DFT results

Cl substituting for Si at the Σ3 (112)[1-10] symmetric tilt grain boundary in fluorite CoSi2, 2.89 solute atoms per nm² by r²SCAN + Landauer transport (remark: this method missed its lab check on pure metals' clean boundaries; the solute changed the boundary's structure; may not be converged) -> excess specific resistance relative to the clean boundary 0.060 fΩ m², resistance–area product (RA) 1.77 fΩ m², mean electron reflectivity 58.9 %, Landauer conductance divided by cross-sectional area 0.3335 ×10¹⁵ S/m²
gaseous TiCp(OMe), name: (cyclopentadienyl)(methoxo)titanium by binary-encounter-Bethe (BEB) theory on Hartree-Fock orbitals with an ωB97M-V threshold (remark: not checked against measurements; Hartree-Fock's electronic state may differ from DFT's) -> peak electron-impact total ionization cross section (TICS) 19.0 Å², position of the maximum in the electron ionisation cross-section 76 eV
O-covered Mo(110) (0.50 ML, threefold sites, 2×1), surface Mo atom (bonded to O, H and 10 Mo; 1.2 Å below the adsorbate-free surface's top heavy atom) beside the adsorbed product of the step MeOH → OMe* + H* (MeOH dissociates at a bond to H), coverage 0.89 per nm² by RPBE ΔSCF on r²SCAN+rVV10 geometries (remark: the product may have lower forms) -> Mo 3d5/2 XPS peak position on a Fermi-referenced binding-energy scale calibrated with one measured line 228.05 eV, Mo 3d5/2 binding energy shift relative to the substrate peak 0.16 eV
CH2NCH adspecies on the Si-terminated (011) surface of IrSi (cell axes b < a < c) by optB88-vdW//rev-vdW-DF2 (remark: the same calculation in rev-vdW-DF2 missed its lab check) -> formation energy E_f with respect to gaseous CH4, NH3 and H2 2.53 eV